Within r2SCAN, a (211)-oriented Sr6Al7O16 surface (I-43d) (outermost layer O, subsurface SrO2) is found to have a workfunction of 3.07 eV.

Within r2SCAN, a neutral missing sulfur atom (v(S)) in silver indium sulfide (AgInS2) (Pna21) (site 4a at 0.07 0.62 0.36, S-rich) is found to have a defect formation energy of 2.11 eV.

a (103)-oriented Sc2ZrN3 surface (Immm) (outermost layer Sc2ZrN3, subsurface Sc2ZrN3) was studied in r2SCAN, where its direction-averaged surface stress (tensile positive) equals 2.9 N/m.

A substitutional tin dopant (Sn(C)) in cubic diamond (carbon) was studied in HSE06 (remark: shallow levels aren't counted), where its charge state stable across the entire band gap equals 0 e.

A fluorine dopant on a selenium site (F(Se)) in Cd4SeS3 (Pmn21) (in the growth that favours it most) was studied in r²SCAN+rVV10 with HSE06 band edges, where its E_f(q = +1, EF = E_VBM) equals -0.45 eV and its E_f(q = -1, EF = E_VBM) equals 3.38 eV.

a (110)-oriented Mn5Sn7 surface (I4mm) (outermost layer half a layer of Sn, subsurface Sn) was studied in r2SCAN, where its surface formation energy equals 0.84 J m-2.

Within r²SCAN with HSE06 band edges, a beryllium dopant on a boron site (Be(B)) in Sr3B2S6 (C2/c) is found to have a zero-phonon line energy E_ZPL for capture of an electron by the defect with charge 0 of 2.40 eV, a relaxation energy E_rel (electron capture, initial charge 0) of 0.90 eV, a mean phonon energy ħω for electron capture at q = 0 of 34 meV, a lower bound on the Huang–Rhys factor S for electron capture in charge state 0 of 26.3, a classical barrier height Eb for radiationless electron capture at defect charge 0 of 0.63 eV and a PL peak position for radiative electron capture by the 0 charge state of 1.50 eV.

Within r2SCAN, a (100)-oriented Ag5(PO4)Se surface (P4/nmm) (outermost layer 2 Ag, subsurface O) is found to have an outward displacement of the outermost Ag atoms relative to the slab centre of -0.35 Å.